α-cristobalite SiO$_2$(101) slab terminated by 4.9 single Si–OH groups per nm² of surface, etch step (*O)3SiF + H2O(g) → (*O)2SiF(OH) + *OH (H2O breaking the Si-O back bond; biaxially strained by +4%), 1.76 nm² slab model by HSE06-D3(BJ)//r2SCAN+rVV10 (remark: r2SCAN+rVV10 missed its lab check on barriers; a higher saddle may lie on the way; the reference surface relaxed to a lower form) → reaction barrier measured from the adsorbed initial state 1.65 eV, transition state energy E$_{TS}$ referenced to the free reactants 0.96 eV, back-reaction barrier 0.82 eV